Calculated properties

* LiSb3O4Br2 (Amm2), cell parameters taken from LiSb3O4Cl2: DD-RSH-CAM calculated VBM–CBM gap 2.78 eV
* TaTiAu8 (Cmmm): r2SCAN average volume per atom 17.4 Å^3/atom
* bismuthinite (Bi2S3): DD-RSH-CAM calculated smallest valence-to-conduction band gap at the same k-point 2.154 eV; vs expt.: Bi2S3 (Pnma): smallest direct gap 1.7 eV (electrodeposited film)
* B4N2PAs (P3m1): PBEsol calculated VBM–CBM gap 0.00 eV
* Mn3SnGe2 (P6/mmm): SevenNet-l3i5 (machine-learned potential) lowest Γ-point phonon frequency excluding acoustic modes (imaginary reported as negative) 28.96 cm⁻¹
* ZrTi3S8 (R-3m), at p = 3 GPa: TM average volume per atom 19.0 Å^3/atom
* Co2RhNi3Mg6 (Immm), ε_biax = +2% in the (001) plane: r2SCAN (remark: without LO-TO splitting) maximum zone-center phonon frequency (no LO-TO splitting) 335 cm⁻¹
* Mn2AlSi (P4/mmm): PET-OMat-S (machine-learned potential) lowest Γ-point phonon frequency excluding acoustic modes (imaginary reported as negative) 188.8 cm⁻¹